Simulation summary

Q: What does GFN1-xTB (tight binding) give for Ir (+3.6% shear strain between [001] and [110])?
A: The E_strain is 8.660 meV atom⁻¹ and the tangential stress is 4.638 GPa.

Task: estimate the PET-OMAD-S (machine-learned potential) result for zinc-blende ZnS (F-43m) (-3% biaxial strain in the (001) plane).
Answer: E_strain 10.40 meV atom⁻¹ and mean in-plane stress (negative in compression) -2.965 GPa

Q: What does PET-MAD-S 1.6 (machine-learned potential) give for Al3 Cu2 (P-3m1, #164) (-1% biaxial strain in the (0001) plane)?
A: The E_strain is 2.346 meV atom⁻¹ and the mean in-plane stress (negative in compression) is -2.594 GPa.

Q: What does PET-OMat-S (machine-learned potential) give for ordered Sn0.25Si0.75 (P-4m2, #115) (-0.75% biaxial strain in the (001) plane)?
A: The E_strain is 0.956 meV atom⁻¹ and the mean in-plane stress (negative in compression) is -0.857 GPa.

Q: What does TPSS give for In1 N1 (+1.2% biaxial strain in the (0001) plane)?
A: The E_strain is 2.822 meV atom⁻¹ and the mean in-plane stress (negative in compression) is 2.665 GPa.

Task: estimate the PET-OMat-S (machine-learned potential) result for T2-MgAl2C2 (P-3m1) (-0.8% biaxial strain in the (11-20) plane).
Answer: E_strain 1.479 meV atom⁻¹ and mean in-plane stress (negative in compression) -2.487 GPa

Q: What does PET-MAD-S 1.6 (machine-learned potential) give for Al2 B1 In1 N4 (P-42m, #111) (+2% uniaxial strain along [001], other dimensions held)?
A: The E_strain is 4.051 meV atom⁻¹ and the longitudinal stress in uniaxial tension (+) or compression (−) is 6.322 GPa.

Task: estimate the PBEsol result for Ag (Fm-3m) (+0.75% biaxial strain in the (001) plane) (remark: doubtful: the k-mesh, or the interpolation on it, may be too coarse).
Answer: E_strain -0.064 meV atom⁻¹ and mean in-plane stress (negative in compression) 0.082 GPa